First-principles data

ZrGeO$_4$ (space group I4$_1$/a)
functional: HSE06
HSE06 minimum same-k energy spacing from the lowest conduction band to the next near the conduction band minimum (up to 5 eV): 0.42 eV

Y$_3$ScO$_6$ (space group R-3)
functional: HSE06
HSE06 minimum same-k energy spacing from the lowest conduction band to the next near the conduction band minimum (up to 5 eV): 0.25 eV

Ba$_7$SrTi$_8$O$_{24}$ (space group I4mm)
functional: HSE06
HSE06 minimum same-k energy spacing from the lowest conduction band to the next near the conduction band minimum (up to 5 eV): 0.01 eV

MgAl$_2$O$_4$ spinel
functional: HSE06
HSE06 minimum same-k energy spacing from the lowest conduction band to the next near the conduction band minimum (up to 5 eV): 2.82 eV

calcite-type AlBO3 (space group R-3c)
functional: HSE06
HSE06 minimum same-k energy spacing from the lowest conduction band to the next near the conduction band minimum (up to 5 eV): 0.80 eV

Ba$_8$Zr$_3$Sb$_4$O$_{24}$ (space group I4/mmm)
functional: HSE06
HSE06 minimum same-k energy spacing from the lowest conduction band to the next near the conduction band minimum (up to 5 eV): 0.57 eV

orthorhombic BeSiN2 (space group Pna21)
functional: HSE06
HSE06 minimum same-k energy spacing from the lowest conduction band to the next near the conduction band minimum (up to 5 eV): 0.27 eV

BaW$_2$O$_6$ (space group C2/m)
functional: HSE06
HSE06 minimum same-k energy spacing from the lowest conduction band to the next near the conduction band minimum (up to 5 eV): 0.52 eV

BaSr2MgSi2O8 (space group P-3m1)
functional: HSE06
HSE06 minimum same-k energy spacing from the lowest conduction band to the next near the conduction band minimum (up to 5 eV): 0.60 eV

BaAu$_2$O$_4$ (space group I4$_1$/a)
functional: HSE06
HSE06 minimum same-k energy spacing from the lowest conduction band to the next near the conduction band minimum (up to 5 eV): 0.35 eV

BaNb$_2$O$_6$ (space group Pbam)
functional: HSE06
HSE06 minimum same-k energy spacing from the lowest conduction band to the next near the conduction band minimum (up to 5 eV): 0.05 eV

BaGa$_2$B$_2$O$_7$ (space group Cmcm)
functional: HSE06
HSE06 minimum same-k energy spacing from the lowest conduction band to the next near the conduction band minimum (up to 5 eV): 1.97 eV

Ga3AlN4 (space group Pm)
functional: HSE06
HSE06 minimum same-k energy spacing from the lowest conduction band to the next near the conduction band minimum (up to 5 eV): 2.32 eV